Crystal  Symmetry  Case  Theory  Remark  Result
GeBi₃GaTe₇  P3m1  -  r²SCAN  -  density of states within about 0.4 eV of the Fermi energy 0.228 states/eV per atom
Ag₅CuSn₂  Pm  under uniaxial strain of +1% in the [010] direction  PBE  -  density of states within about 0.4 eV of the Fermi energy 0.266 states/eV per atom
Hf5Ga3  P63/mcm  -  r²SCAN  -  density of states within about 0.4 eV of the Fermi energy 0.624 states/eV per atom
Nb8Al2C3N3  P-3m1  +2.25% uniaxial strain along [0001]  PW91  -  density of states within about 0.4 eV of the Fermi energy 0.412 states/eV per atom
Au₃Bi₂PS₆  P3̄m1  at the lattice parameters of Ag₃Bi₂PS₆  PBE  doubtful  density of states within about 0.4 eV of the Fermi energy 0.256 states/eV per atom
NbSTe  P-6m2  P-6m2 order with 30% unlike pairs  rev-vdW-DF2  doubtful  density of states within about 0.4 eV of the Fermi energy 0.837 states/eV per atom
TaNbSi₂C₄  P3m1  P3m1 ordering, 10% unlike pairs  PBEsol  -  density of states within about 0.4 eV of the Fermi energy 0.289 states/eV per atom; energy relative to the P3m1 ordering with 40% unlike pairs -88.44 meV per atom
WMo₂N₃  P3̄m1  under uniaxial strain of +1% in the [0001] direction  PBEsol  -  density of states within about 0.4 eV of the Fermi energy 0.469 states/eV per atom; energy relative to the unstrained structure 2.067 meV per atom; uniaxial stress (tension positive) 6.352 GPa
HfTiN₂  Cm  -  LDA  -  density of states within about 0.4 eV of the Fermi energy 0.390 states/eV per atom
ω-tungsten diboride  -  8 GPa  TPSS  -  density of states within about 0.4 eV of the Fermi energy 0.266 states/eV per atom
Ti₂V₄TaNbSi₈  Amm2  under uniaxial strain of -0.8% in the [100] direction  LDA  -  density of states within about 0.4 eV of the Fermi energy 0.629 states/eV per atom
TiVO₄  P4̄2₁m  (001) in-plane biaxial strain of +1.5%, no out-of-plane cell relaxation  LAK  -  density of states within about 0.4 eV of the Fermi energy 0.253 states/eV per atom; spin polarization near the Fermi level 99.48 %; maximum site-projected spin moment 1.001 μ_B